Computed values

At the r2SCAN meta-GGA level, rhombohedral Mg1 O3 Pt1 (R3̄) shows a crystal density of 8.25 g/cm3, an energy above the convex hull of competing phases of 18 meV atom⁻¹ and an E_coh of 4.76 eV/atom.
According to r2SCAN meta-GGA, orthorhombic C4 Hf5 N1 (Immm) has a crystal density of 12.87 g/cm3, an energy above the convex hull of competing phases of -2 meV atom⁻¹, an E_coh of 8.06 eV/atom and a N(EF) of 0.14 per eV per atom.